DFT results

## trigonal Hf$_3$C$_2$O (space group No. 164)
GGA-PBEsol results
lowest zone-center optical phonon frequency (negative if imaginary): 93.17 1/cm

## CoSbS (space group Pmn21), on the lattice of CoAsS
PET-OMat-S (machine-learned potential) results
lowest zone-center optical phonon frequency (negative if imaginary): 109.9 1/cm

## orthorhombic Zn$_4$MgSeTe$_4$ (space group No. 44), uniaxial strain ε = +2.4% along [001]
GGA-PBEsol results
lowest zone-center optical phonon frequency (negative if imaginary): 35.51 1/cm

## rhombohedral Ga$_2$Se$_2$Te (space group No. 166), (0001)-plane biaxial strain: +0.5%
r2SCAN+rVV10 results
lowest zone-center optical phonon frequency (negative if imaginary): -51.15 1/cm

## trigonal AlBNP (space group No. 156), uniaxial strain ε = -2% along [1$\bar{1}$00]
r²SCAN results
lowest zone-center optical phonon frequency (negative if imaginary): 192.9 1/cm
average κ$_L$ at 300 K: 227.6 W m⁻¹ K⁻¹
κ$_{lat}$ ⊥ c at 300 K: 268.4 W m⁻¹ K⁻¹
lattice thermal conductivity κ$_L$ along c at 300 K: 145.8 W m⁻¹ K⁻¹
mean κ$_{lat}$ of the monoisotopic crystal at T = 300 K: 233.6 W m⁻¹ K⁻¹

## hexagonal Na$_2$Rb$_4$PAs (space group No. 187)
r²SCAN results
lowest zone-center optical phonon frequency (negative if imaginary): 47.27 1/cm

## tetragonal AlBP$_2$ (space group No. 115), (001)-plane biaxial strain: -0.5%
r²SCAN results
lowest zone-center optical phonon frequency (negative if imaginary): 202.8 1/cm
average κ$_L$ at 300 K: 97.59 W m⁻¹ K⁻¹
κ$_{lat}$ ⊥ c at 300 K: 103.6 W m⁻¹ K⁻¹
lattice thermal conductivity κ$_L$ along c at 300 K: 85.61 W m⁻¹ K⁻¹
mean κ$_{lat}$ of the monoisotopic crystal at T = 300 K: 99.11 W m⁻¹ K⁻¹

## orthorhombic Ti$_3$ZrN$_2$ (space group No. 74), at 4 GPa
PET-OMat-S (machine-learned potential) results
lowest zone-center optical phonon frequency (negative if imaginary): -151.6 1/cm

## monoclinic Ag$_2$NaKC$_4$N$_4$ (space group No. 10), at 8 GPa
r²SCAN results
lowest zone-center optical phonon frequency (negative if imaginary): 15.94 1/cm

## tetragonal SnCuLiMgS$_4$ (space group No. 82), +3% biaxial strain parallel to (001), zero out-of-plane strain
SevenNet-l3i5 (machine-learned potential) results
lowest zone-center optical phonon frequency (negative if imaginary): 79.00 1/cm

## tetragonal Co$_2$CdP$_2$ (space group No. 139), (100)-plane biaxial strain: +1.5%
r²SCAN results
lowest zone-center optical phonon frequency (negative if imaginary): 107.7 1/cm

## SrCaAg2P2 (space group P-3m1)
GGA-PBEsol results
lowest zone-center optical phonon frequency (negative if imaginary): 65.91 1/cm

## tetragonal IrCrTa$_2$ (space group No. 123), -3.6% biaxial strain parallel to (001), zero out-of-plane strain
HSE06 results
lowest zone-center optical phonon frequency (negative if imaginary): 123.5 1/cm

## tetragonal AlN (aluminum nitride) (space group No. 136)
GGA-PBEsol results
lowest zone-center optical phonon frequency (negative if imaginary): 142.6 1/cm
average κ$_L$ at 300 K: 216.1 W m⁻¹ K⁻¹
κ$_{lat}$ ⊥ c at 300 K: 187.0 W m⁻¹ K⁻¹
lattice thermal conductivity κ$_L$ along c at 300 K: 274.3 W m⁻¹ K⁻¹
mean κ$_{lat}$ of the monoisotopic crystal at T = 300 K: 216.3 W m⁻¹ K⁻¹
experiment: AlN (2H, P63mc): thermal conductivity = 2.85 W/(cm K), or 285 W/(m K); AlN (P63mc): thermal conductivity = 285 W/(m K) (300 K); AlN (hexagonal, P63mc): thermal conductivity = 285 W/(m K)

## tetragonal CdZnCuMgSe$_4$ (space group No. 82)
r²SCAN results
lowest zone-center optical phonon frequency (negative if imaginary): 61.23 1/cm

## cubic InPd (space group No. 221), uniaxial strain ε = +2.25% along [111]
LDA+SOC results
lowest zone-center optical phonon frequency (negative if imaginary): 129.2 1/cm

## Rh4NiRuAl6 (space group I4/mmm)
GGA-PBEsol results
lowest zone-center optical phonon frequency (negative if imaginary): 121.1 1/cm

## GaCl (space group C2/m)
r2SCAN+D3(BJ) results
lowest zone-center optical phonon frequency (negative if imaginary): 59.48 1/cm

## tetragonal Al$_3$MgBa (space group No. 119), uniaxial strain ε = -1% along [100]
r²SCAN results
lowest zone-center optical phonon frequency (negative if imaginary): 111.7 1/cm

## orthorhombic GeSi$_7$ (space group No. 38)
GGA-PBEsol results
lowest zone-center optical phonon frequency (negative if imaginary): 84.89 1/cm
average κ$_L$ at 300 K: 56.70 W m⁻¹ K⁻¹
mean κ$_{lat}$ of the monoisotopic crystal at T = 300 K: 61.75 W m⁻¹ K⁻¹

## TiAg5 (space group P4/mmm), on the lattice of HfAg5
GGA-PBEsol results
lowest zone-center optical phonon frequency (negative if imaginary): 60.32 1/cm

## ZrNbW2N4 (space group Pmm2)
PET-OMat-S (machine-learned potential) results
lowest zone-center optical phonon frequency (negative if imaginary): 153.8 1/cm

## tetragonal Ga$_2$Au$_2$Ba (space group No. 139), uniaxial strain ε = +0.75% along [001]
HSE12 results
lowest zone-center optical phonon frequency (negative if imaginary): 55.15 1/cm

## hexagonal SrRbCO$_3$F (space group No. 187), +2% biaxial strain parallel to (10$\bar{1}$0), zero out-of-plane strain
r2SCAN+D3(BJ)-ATM results
lowest zone-center optical phonon frequency (negative if imaginary): 80.80 1/cm
ε$_∞$ (isotropic average): 2.282
long-wavelength refractive index n$_∞$ averaged over polarisation directions: 1.511

## InGaAl2Sb2As2 (space group Cm), +2.4% uniaxial strain along [010]
HSE06 results
lowest zone-center optical phonon frequency (negative if imaginary): 45.71 1/cm

## orthorhombic chromium monoboride, +2.4% [100]/[010] shear strain
HSE06 results
lowest zone-center optical phonon frequency (negative if imaginary): 278.8 1/cm

## cubic Al$_2$RuTi (space group No. 216), at 12 GPa
r²SCAN results
lowest zone-center optical phonon frequency (negative if imaginary): 226.1 1/cm
average κ$_L$ at 300 K: 23.56 W m⁻¹ K⁻¹
mean κ$_{lat}$ of the monoisotopic crystal at T = 300 K: 24.68 W m⁻¹ K⁻¹

## tetragonal Ru$_3$Zr$_5$ (space group No. 123)
r²SCAN results
lowest zone-center optical phonon frequency (negative if imaginary): 62.29 1/cm

## half-Heusler sodium zinc antimonide
LDA results
lowest zone-center optical phonon frequency (negative if imaginary): 159.9 1/cm

## triclinic GaIn$_5$As$_3$PSb$_2$ (space group No. 1), (010)-plane biaxial strain: +1.2%
GGA-PBEsol results
lowest zone-center optical phonon frequency (negative if imaginary): 40.10 1/cm

## orthorhombic Au$_2$MoTa (space group No. 65)
PET-OMAD-S (machine-learned potential) results
lowest zone-center optical phonon frequency (negative if imaginary): 67.55 1/cm

## monoclinic Al$_2$Ca$_3$As$_4$ (space group No. 15), (010)-plane biaxial strain: -1.2%
HSE06 results
lowest zone-center optical phonon frequency (negative if imaginary): 80.52 1/cm